Simulation summary

BaIrSi (space group P213) by DFT (r2SCAN) → formation energy of the most stable exchange antisite pair 1.35 eV
Ba1 Pb1 S2 (space group P21/c) by DFT (r2SCAN) → volume per atom 31.2 Å3/atom
Ca1 S2 Sc1 (space group R-3m), compare: mixture by LDA against the same mixture relaxed again → formation energy with respect to competing phases (LDA) 34 meV per atom
Si31C33 (space group P-43m) by hybrid DFT (HSE06) → ΔHf -0.22 eV/atom
Cu1 O3 Pt1 (space group P-1) by r2SCAN+U → ΔHf -0.70 eV/atom
(11-20)-oriented Al1 As1 Se6 Si3 surface (space group R3m) by r2SCAN+rVV10 → surface formation energy 0.39 J/m²
(001)-oriented Li1 Mg3 N10 Na1 W5 surface (space group Pm) by the study of adsorption in HSE06+D4 (starting from r2SCAN's structures) (remark: on one of two sides that nearly tie) → H adsorption energy (HSE06+D4) -1.30 eV, Cl adsorption energy (HSE06+D4) -1.30 eV, hydrogen adsorption energy minus chlorine adsorption energy using HSE06 with the D4 dispersion correction -0.01 eV
Au3 C2 Ti3 (space group R-3m) by DFT (r2SCAN) → shear modulus of elasticity 72 GPa, elastic modulus 188 GPa
(101)-oriented Al2 Fe3 surface (space group Pmmm) by DFT (r2SCAN) → electron work function 4.66 eV
chalcopyrite silver indium sulfide (space group I-42d), point defect Cl_S by derived from HSE06, and from a hydrogen-like model (on r2SCAN+rVV10's band mass), and from the study of a defect (r2SCAN+rVV10, against HSE06's band edges) → defect formation energy of the ionised donor at the conduction band edge 1.45 eV
Co2 Hf2 Hg2 Ti1 (space group I4/mmm) by DFT (r2SCAN) → shear modulus of elasticity 41 GPa, elastic modulus 109 GPa
(110)-oriented Co2 Ga1 Hf1 surface (space group Fm-3m) by DFT (r2SCAN) (remark: on (110), with the saddle 0.47 eV below the gas) → ΔE‡_diss from NH3(g) (r²SCAN) 0.00 eV
BaTaNiSe3 (space group Cmcm) by r2SCAN+rVV10 → volume per atom 21.9 Å3/atom
Al1 Be1 Ga4 Ir6 (space group P21) by DFT (r2SCAN) → shear modulus of elasticity 92 GPa, elastic modulus 242 GPa
(001)-oriented O8 Tc2 Tl1 surface (space group P-1) by r2SCAN+rVV10 → semilocal IP 8.40 eV, electron affinity at the semilocal level 6.26 eV
MgCu3 (space group Pm-3m), (100) surface by DFT (r2SCAN) → surface formation energy 1.33 J/m²